Simulation summary

Formula & System & Theory & Remark & Bader charge of Ti (ground state) [e] & Bader charge of Ti (with the core hole, counting its charge) [e] \\
\hline
bare anatase TiO2(101) & surface Ti atom (bonded to 5 O, and to F of the adsorbate; 0.7 Å below the adsorbate-free surface's top heavy atom; one of 2 alike) beside intact adsorbed ClF3, coverage 0.86 per nm² & r²SCAN on r²SCAN+rVV10 geometries & at best metastable, as a reacted form is lower & 2.30 & 2.10 \\